DFT results

Task: estimate the LDA result for cubic molybdenum cobalt silicide (MoCoSi) (F-43m) (remark: doubtful: it includes the strain energy of another functional's geometry).
Answer: formation enthalpy -0.28 eV per atom

Task: estimate the r2SCAN+D3(BJ)-ATM result for monoclinic RbGeFBr2 (P2_1/m).
Answer: computed largest gap near E_F 3.945 eV and computed E_LUMO − E_HOMO 3.945 eV

When MnAl2O4 (Fd-3m) is measured, the formation enthalpy is -501.4 kcal/mol (spinel, 298 K).
Task: estimate the r2SCAN result for MnAl2O4 spinel (Fd-3m) (remark: not the ground state; doubtful: two programs disagree under PBEsol).
Answer: formation enthalpy -2.99 eV per atom

Q: What does r2SCAN give for an Al_Si center (site 1 of 4) in rhombohedral ordered Sn0.1Si0.4Ge0.5 (R3m) (1 in every 16 substituted)?
A: The density of states N(E) averaged over approximately E_F ± 0.4 eV is 0.085 states/eV per atom.

Task: estimate the r2SCAN result for Pb4Cd3Te2SSe4 (Cm).
Answer: directionally averaged hole effective mass (harmonic mean) 0.438 m₀

Q: What does PBEsol give for a Va_Br^0 center (site 1 of 2) in rhombohedral sodium strontium indium bromide (NaSr2InBr6) (R3) (supercell of 30 atoms)?
A: The net μ_spin per cell is 1 μ_B and the maximum local spin moment is 0.085 μ_B.

Task: estimate the LDA result for Mn3Al (Pm-3m).
Answer: density of states N(E) averaged over approximately E_F ± 0.4 eV 1.397 states/eV per atom, spin polarization around the Fermi energy 41.35 %, maximum local spin moment 1.331 μ_B, magneto-crystalline anisotropy energy per atom (positive values indicate an easy axis) 0.000 meV atom⁻¹, magnetocrystalline anisotropy energy per unit volume (positive values favor an easy axis) 0.000 MJ/m³ and orbital moment of the most magnetic element 0.018 μ_B

Q: What does MS-B86bl give for a vanadium atom occupying a Sn lattice site in trigonal IrSn intermetallic (P-3m1) (1 in every 18 substituted) (remark: doubtful: it includes the strain energy of another functional's geometry)?
A: The energy of substitution is 0.66 eV.

Q: What does PBEsol+DMFT give for a N_i^0 center in rhombohedral titanium vanadium telluride (Ti3VTe8) (R-3m) (supercell of 24 atoms)?
A: The largest screened d-shell local moment in the paramagnetic phase is 1.674 μ_B and the max. d-shell μ_inst is 2.380 μ_B.

Task: estimate the r2SCAN result for orthorhombic zirconium indium carbide (Zr3InC) (Cmcm).
Answer: density of states N(E) averaged over approximately E_F ± 0.4 eV 0.598 states/eV per atom

Q: What does MACE-MPA-0 (machine-learned potential) give for a Va_Zn^0 center in tetragonal TiNbPdZn intermetallic (P4mm) (32-atom supercell, referenced to the pure elements)?
A: The formation energy is 1.67 eV.

Q: What does vdW-DF2 give for a Va_Ni^0 center (site 3 of 3) in tetragonal PtNi5Al6 intermetallic (P4/mmm) (supercell of 48 atoms)?
A: The density of states N(E) averaged over approximately E_F ± 0.4 eV is 0.397 states/eV per atom.

Q: What does PBEsol give for the (110) facet of cubic Hf2MoPd intermetallic (Fm-3m) (film 6.9 angstroms in thickness)?
A: The density of states N(E) averaged over approximately E_F ± 0.2 eV is 0.946 states/eV per atom.

Task: estimate the BEEF-vdW result for an In_Ga center in orthorhombic Mg2Zn3Ga4 intermetallic (Fmmm) (1 in every 16 substituted) (remark: doubtful: it includes the strain energy of another functional's geometry).
Answer: energy of substitution 0.20 eV

Task: estimate the MACE-MPA-0 (machine-learned potential) result for monoclinic Hf7TiTa4Fe4 intermetallic (C2/m).
Answer: average volume per atom 17.5 A^3/atom

Task: estimate the LDA result for a Ru_Hf^0 center (13-fold site) in hexagonal Hf6RuAl2 intermetallic (P-62m) (27-atom supercell, referenced to the pure elements) (remark: doubtful: it includes the strain energy of another functional's geometry).
Answer: formation energy 0.78 eV

Q: What does PBEsol give for the (101) surface of Hf3Zn2 (P4/mmm) (6.3 Å film)?
A: The workfunction is 4.21 eV.

Q: What does SevenNet-0 (machine-learned potential) give for Mg substituting for Na in NaLiBa2H6 (P4/mmm) (1 in 4)?
A: The energy of substitution is -1.04 eV.

Q: What does r2SCAN give for the (001) surface of NiGaO3 (R-3) (8.8 Å film)?
A: The ionization energy is 5.73 eV.

Q: What does HSE06 give for the (110) facet of tetragonal Ir5CoAl4 intermetallic (P4/mmm) (film 8.4 angstroms in thickness) (remark: doubtful)?
A: The workfunction is 4.95 eV.

Q: What does PBEsol give for the (100) surface of Ca3Ag2F8 (P2/m) (13.3 Å film)?
A: The electron affinity is 3.69 eV.

Q: What does LDA give for the (010) facet of monoclinic potassium cyanide (KCN) (Cc) (film 8.7 angstroms in thickness)?
A: The electron affinity is 1.11 eV.

Task: estimate the PBEsol result for the (100) facet of tetragonal nickel gallium silicide (Ni5Ga2Si) (I4/mmm) (film 9.1 angstroms in thickness).
Answer: workfunction 4.84 eV

Q: What does PBEsol give for rhombohedral calcium nickel silicide (Ca3Ni7Si2) (R-3m)?
A: The average volume per atom is 14.3 A^3/atom.